Simulation summary

Formula & Space group & System & Method & Remark & Result \\
\hline
α-cristobalite SiO2(101) with 4.9 single silanols per nm² & - & band of the N-H stretch of NH bonded to N and Ru (one mode per cell) at the reacting site after the step O-Ru(EtCp)* + N2H4 → O-Ru(NHNH2)* + EtCpH (earlier: Ru(EtCp)(dmpd) binds at O-H and loses dmpd as Hdmpd; dmpd = 2,4-dimethylpentadienyl), 1.6 nm² cell & PBEsol & such values missed their lab check in r2SCAN+rVV10; the product may have lower forms & ω$_{harm}$ 3281 cm-1 \\
SiH3N(CH3)2 adsorbed on Si-terminated tetragonal MoSi2(112) precovered with 19.4 Mo per nm² & - & 1.24 nm² cell & optB88-vdW//rev-vdW-DF2 & the same calculation in rev-vdW-DF2 missed its lab check on clean surfaces; the surface itself rearranges; the layer rearranges into a lower form than its reference; an adsorbed state may be short-lived; it may split as it lands; it binds differently on the clean surface & change in E$_{ads}$ with respect to the pristine surface (positive = less strongly bound) -2.34 eV \\
cubic Si & Fd$\bar{3}$m, no. 227 & Ni_Si at the 90° Shockley partial, Burgers vector 1/6⟨112⟩, line along ⟨110⟩, glide plane (111), core structure: glide set, with the single-period reconstruction, one defect per 15.4 Å of line & HSE06 on r2SCAN geometries & the same calculation in r2SCAN missed its lab check; the clean core has a lower form, which was corrected for & binding energy to the dislocation (positive = attractive) for a mid-gap Fermi level, charge state 0 at the core and -1 in the bulk 1.81 eV; binding energy to the dislocation in charge state 0 (positive = attractive) 1.81 eV; binding energy to the dislocation in charge state -1 (positive = attractive) 1.66 eV \\
BAs (space group F-43m) doped with Cd to 2.3×10²¹ cm⁻³ (6.25% substitution of B) & - & periodically repeated neutral dopants, lattice constants fixed at the undoped r2SCAN values, no SOC & TASK on r2SCAN geometries & not checked against measurements & host-core-aligned shift of the valence band maximum (VBM) with doping 0.572 eV; VBM spectral weight 70 %; Cd contribution to the valence band maximum 9.9 %; ΔE$_{CBM}$ (doped minus undoped, host cores aligned) 0.176 eV; conduction-band-edge spectral weight after doping 90 %; fraction of the conduction band edge state on cadmium 4.3 % \\
gas-phase oxidative addition Mo(CH2CHCH2)Cp(CO) + CH4 → MoH(CH2CHCH2)(CH3)Cp(CO) & - & - & transition-state theory with Eckart tunneling on ωB97M-V//ωB97X-D3(BJ) & this method missed its lab check on rates; may be far slower at low pressure & common logarithm of the high-pressure limiting rate coefficient in cm³ molecule⁻¹ s⁻¹ at 100 °C -19.9; common logarithm of the high-pressure limiting rate coefficient in cm³ molecule⁻¹ s⁻¹ at 200 °C -18.5; common logarithm of the high-pressure limiting rate coefficient in cm³ molecule⁻¹ s⁻¹ at 300 °C -17.6; common logarithm of the high-pressure limiting rate coefficient in cm³ molecule⁻¹ s⁻¹ at 400 °C -16.9 \\
monoclinic HfO$_2$ & - & Si$_{\mathrm{Hf}}$-Lu$_{\mathrm{Hf}}$ pair, charge 0, spin 1/2, about C1 symmetry, nucleus: O with 3 Hf at 2.11 to 2.16 Å and 1 O at 2.12 Å, with the most spin & PBEsol on HSE06 geometries & a lower, rearranged state exists & ¹⁷O isotropic hyperfine coupling constant -52.5 MHz; ¹⁷O dipolar hyperfine coupling T (A∥ = a$_{iso}$ + 2T) -70.3 MHz; ¹⁷O NQCC -5.75 MHz; Voronoi spin population of the atom 0.442 electrons \\
orthorhombic ordered Mg$_{0.5}$Zn$_{0.5}$O & Pmc2$_1$, no. 26 & Pd$_{\mathrm{i}}$, ordered alloy & r2SCAN with HSE06 band edges & a lower state may be missing & zero-phonon transition energy for hole capture by the q = 0 defect 2.02 eV; d$_{FC}$ (hole capture, initial charge state 0) 0.99 eV; FWHM at 300 K of the luminescence from hole capture by a centre of charge 0 0.59 eV \\
surface-hydroxylated (0001) α-Al$_2$O$_3$ (areal density of bridging OH = 15.3 nm⁻²) & - & Co atom (in a molecule with no bond to the surface; bonded to 5 C and Co; one of 2 alike) of intact adsorbed dicobalt hexacarbonyl tert-butylacetylene, adsorbed at an areal density of 0.73/nm² & r2SCAN on r2SCAN+rVV10 geometries & - & initial-state Bader charge of Co (no core hole) 0.54 e; Bader atomic charge q(Co) in the core-hole final state, hole charge counted 0.39 e; screening electrons gained by the adsorbate with the core hole (Bader count, which overstates charge transfer) 0.06; highest minus lowest initial-state Co 2p3/2 core-level shift (CLS) among like atoms 0.06 eV \\
Sc-W co-doped m-ZrO$_2$ (P21/c), 12.5 cat% Sc and 6.25 cat% W & - & stress-free, Zr$_{26}$Sc$_4$W$_2$O$_{64}$ SQS supercell, one configuration & r2SCAN & not checked against measurements & theoretical band gap (counting any defect levels) 2.80 eV \\
an antiparallel bilayer of GaSe-type AlSe on ZrS2 sliding from AbC AccA to AbC BaaB stacking & - & sites lettered from the bottom, anions in capitals, strained to a common lattice & rev-vdW-DF2 & not checked against measurements & lattice constant 3.707 Å; change in the electrostatic potential step (top vacuum minus bottom vacuum) -64.6 mV; switchable 2D polarization (half the absolute change in out-of-plane dipole moment per unit area) 0.286 pC/m \\
the second transition state in the aqueous cleavage of the Si-N bond of SiF2-NH in the ring SiF2NH(SiH2NH) (a cluster model of silicon nitride) by water & - & 3 further explicit waters, in pure water, associative path; at this point: 3 H transfers & B3LYP-D4/C-PCM & - & Si-N bond distance (bond to the leaving group) 1.875 Å; unsigned wavenumber of the imaginary mode 260 cm-1 \\
a-Ga-Zn-O (cation ratio Ga:Zn = 2:1) & - & Ga atom (bonded to 4 O; 3.26 Å from the defect) at interstitial H (charge +1; as a hydroxyl; nearest metals Ga at 2.5 Å, Zn at 2.6 Å, Ga at 3.2 Å, Zn at 3.3 Å and Ga at 3.3 Å) & r2SCAN & not checked against measurements; a learned potential made the glass; includes a lasting rearrangement of the glass; without the cell's charged background, about 0.2 eV higher per unit of positive charge; with the core hole its sign may differ & initial-state Ga 1s core-level binding energy shift relative to the Ga average in the defect-free film 0.33 eV; initial-state contribution to the Ga 1s binding energy shift, referenced to the same atom with no defect present 0.02 eV \\
reaction Ni(tmeda)Cl2* → Ni(CH3N(CH3)CH2CHN(CH3)CH3)Cl2* + H* on Al/Ni-terminated NiAl(110) precovered with 5.5 C2H5 per nm² & - & 1.64 nm² cell, tmeda: tetramethylethylenediamine & RPBE//rev-vdW-DF2 & the layer has a lower arrangement that the search missed; the layer rearranges into a higher form than its reference, and a lower one may exist; the search may have missed a lower arrangement of the layer; the barrier may be too low, as DFT didn't follow the whole path; only an estimate, as no saddle converged; may be bound too weakly, as this method favours another spin; the reactant is unbound in this method, so this means little & activation energy from the adsorbed reactant 2.62 eV \\
a-Ga-Zn-O (cation ratio Ga:Zn = 1:2) & - & O atom (bonded to 2 Ga and 1 Zn; 3.07 Å from the defect) at an O vacancy holding one H (charge +1; as H on metal; the missing O was bonded to 1 Ga and 2 Zn; nearest metals Ga at 1.8 Å, Zn at 1.9 Å, Zn at 2.6 Å, Zn at 3.4 Å and Ga at 3.4 Å) & LAK on r2SCAN geometries & such values missed their lab check; a learned potential made the glass & C_Q (e²qQ/h) of ¹⁷O 4.13 MHz \\
Ni atom inserted into amorphous MgSiO$_3$ & - & q = -1 e, Fermi level in mid-gap, arithmetic mean over the global-minimum sites of the cells & DD-PBE0 on r2SCAN geometries & not checked against measurements; a learned potential made the glass & incorporation energy relative to an isolated Ni atom 0.64 eV \\
amorphous Ga$_2$O$_3$ & - & Ga atom (with a share of the trapped electrons; neighbours O at 1.90, 1.96 and 1.97 Å; nearest metal Ga at 2.73 Å; 1.25 Å from the defect) at an O vacancy (charge 0; the missing O was bonded to 4 Ga; nearest metals Ga at 1.2 Å, Ga at 1.7 Å, Ga at 2.2 Å, Ga at 2.5 Å and Ga at 3.5 Å) & r2SCAN ΔSCF & not checked against measurements; a learned potential made the glass & Ga 2p core-level binding energy shift relative to the Ga average in the defect-free film -0.55 eV \\